{"formula": "Nb3In", "sg": "Pm-3n", "xc": "SevenNet-l3i5 (machine-learned potential)", "formation enthalpy [eV per atom]": 0.01}
{"formula": "ZrSeHBr", "sg": "R3m, no. 160", "xc": "DFT-LDA", "remark": "doubtful: it includes the strain energy of another functional's geometry", "formation enthalpy [eV per atom]": -1.38}
{"formula": "CdPdPtSc", "sg": "I-4m2, no. 119", "xc": "MACE-MPA-0 (machine-learned potential)", "formation enthalpy [eV per atom]": -0.82}
{"formula": "AgTlSe", "sg": "P4/nmm, no. 129", "expt.": "AgTlSe (phase not stated): formation enthalpy -75.8 kJ/mol, or -0.262 eV/atom (298 K, EMF)", "xc": "rev-vdW-DF2", "formation enthalpy [eV per atom]": -0.23}
{"formula": "LaCoInGaBi", "sg": "Pmmm", "case": "1 + 1 superlattice", "xc": "DFT (r2SCAN)", "formation enthalpy [eV per atom]": -0.40}
{"formula": "SnGeO4", "sg": "Cmmm", "xc": "DFT (r2SCAN)", "formation enthalpy [eV per atom]": -1.83}
{"formula": "Al2CuCo2Ti", "sg": "Amm2, no. 38", "xc": "MS-PBEl", "remark": "doubtful: it includes the strain energy of another functional's geometry", "formation enthalpy [eV per atom]": -0.45}
{"formula": "Zr2TeSe", "sg": "Pmc21", "case": "1 + 1 superlattice", "xc": "LAK", "remark": "doubtful: it includes the strain energy of another functional's geometry", "formation enthalpy [eV per atom]": -1.03}
{"formula": "CoIr2MgC", "sg": "P4/mmm, no. 123", "xc": "MACE-MPA-0 (machine-learned potential)", "formation enthalpy [eV per atom]": -0.08}
{"formula": "Ta2Si3", "sg": "C2/m, no. 12", "xc": "PET-OMat-S (machine-learned potential)", "formation enthalpy [eV per atom]": -0.30}
{"formula": "Pt3Ni3Ti4", "sg": "C2/m, no. 12", "case": "superlattice with a 2 + 2 repeat", "xc": "hybrid DFT (HSE06)", "formation enthalpy [eV per atom]": -0.74}
{"formula": "InMn3Cr2", "sg": "P4/mmm, no. 123", "xc": "WC", "remark": "doubtful: it includes the strain energy of another functional's geometry", "formation enthalpy [eV per atom]": 0.13}
{"formula": "Ir3Fe", "sg": "Pm-3m, no. 221", "xc": "DFT (PBEsol)", "remark": "not the ground state; doubtful", "formation enthalpy [eV per atom]": -0.02}
{"formula": "VNiGe", "sg": "P-6m2", "xc": "RPA@PBEsol", "remark": "doubtful: it includes the strain energy of another functional's geometry", "formation enthalpy [eV per atom]": -0.29}
{"formula": "Ru4Cu", "sg": "C2/m, no. 12", "xc": "PET-OMAD-S (machine-learned potential)", "formation enthalpy [eV per atom]": 0.22}
{"formula": "Co2Ru2TiHfSc2", "sg": "P4mm, no. 99", "case": "superlattice with a 1 + 1 repeat", "xc": "SevenNet-l3i5 (machine-learned potential)", "formation enthalpy [eV per atom]": -0.59}
{"formula": "PtYSiGe", "sg": "C2/m, no. 12", "case": "superlattice with a 2 + 2 repeat", "xc": "DFT (r2SCAN)", "formation enthalpy [eV per atom]": -0.97}
{"formula": "GaAuHf", "sg": "F-43m, no. 216", "xc": "PET-MAD-S 1.6 (machine-learned potential)", "formation enthalpy [eV per atom]": -0.49}
{"formula": "Bi4Pt2Rb3Cs", "sg": "Amm2, no. 38", "xc": "vdW-DF", "remark": "doubtful: it includes the strain energy of another functional's geometry", "formation enthalpy [eV per atom]": -0.42}
{"formula": "V2TaTiGe2", "sg": "P4mm, no. 99", "xc": "AM05", "remark": "doubtful: it includes the strain energy of another functional's geometry", "formation enthalpy [eV per atom]": -0.54}
{"formula": "InZr2Mg", "sg": "P4/mmm, no. 123", "xc": "DFT (r2SCAN)", "formation enthalpy [eV per atom]": -0.25}
{"formula": "InAlMn2", "sg": "P4/mmm, no. 123", "xc": "hybrid DFT (HSE06)", "remark": "doubtful: it includes the strain energy of another functional's geometry", "formation enthalpy [eV per atom]": 0.14}
{"formula": "MgGeSbAs", "sg": "P-4", "case": "2 + 2 superlattice", "xc": "SG4", "formation enthalpy [eV per atom]": -0.07}
{"formula": "PtPdB", "sg": "Pmn21, no. 31", "case": "superlattice with a 1 + 1 repeat", "xc": "mBEEF", "formation enthalpy [eV per atom]": -0.29}